Calculated properties

r2SCAN+rVV10 gives a tetragonal BeAg2GeTe4(1 0 1) slab (space group I-4, No. 82) (remark: may be polar) a surface energy of 0.48 J/m2.
r2SCAN meta-GGA gives the (11-20) surface of K3Zn7InSn6Sb10 (space group R3c) (another cut) (remark: perhaps lowered by a distortion) a surface energy of 0.40 J/m2.
r2SCAN+rVV10 predicts that a hexagonal Bi2Rh3Y(10-11) slab (space group P6/mmm, No. 191) has a surface energy of 0.63 J/m2.
r2SCAN meta-GGA gives a tetragonal In8AuCa2(1 0 0) slab (space group P4/mmm, No. 123) a surface energy of 0.59 J/m2.
r2SCAN meta-GGA gives a cubic VAg3Se4(1 1 1) slab (space group P-43m, No. 215) (remark: may be polar) a surface energy of 0.40 J/m2.
r2SCAN meta-GGA gives the (100) surface of Ba6Sr3CaGe4N12 (space group P1) a surface energy of 0.77 J/m2.
r2SCAN meta-GGA predicts that an elpasolite CrKCs2F6(2 1 0) slab has a surface energy of 0.47 J/m2.
r2SCAN meta-GGA gives a tetragonal Bi2Pd2TiCa(1 0 2) slab (space group I-42d, No. 122) a surface energy of 1.01 J/m2.
r2SCAN meta-GGA predicts that a tetragonal Au3Ag2(1 1 1) slab (space group P4/m, No. 83) has a surface energy of 1.04 J/m2.
r2SCAN meta-GGA gives the (100) surface of AcAs (space group Fm-3m) a surface energy of 0.60 J/m2.
r2SCAN meta-GGA gives the (100) surface of SrPr3Te4 (space group Pm-3m) a surface energy of 0.42 J/m2.
r2SCAN meta-GGA gives a trigonal Mo3Al4Mn2BeMgO16(01-11) slab (space group P3m1, No. 156) a surface energy of 1.41 J/m2.
r2SCAN meta-GGA predicts that the (111) surface of Mn2Si (space group P4/nmm) has a surface energy of 1.61 J/m2.
r2SCAN meta-GGA predicts that a tetragonal Al3Fe(1 1 2) slab (space group P42/mnm, No. 136) (ISPIN = 1) (remark: may be polar) has a surface energy of 1.98 J/m2.
r2SCAN+rVV10 gives a trigonal BeGe4Te5(01-14) slab (space group P3m1, No. 156) a surface energy of 0.41 J/m2.
r2SCAN meta-GGA gives a hexagonal Y3LaBaSi3O13(10-10) slab (space group P63, No. 173) a surface energy of 1.51 J/m2.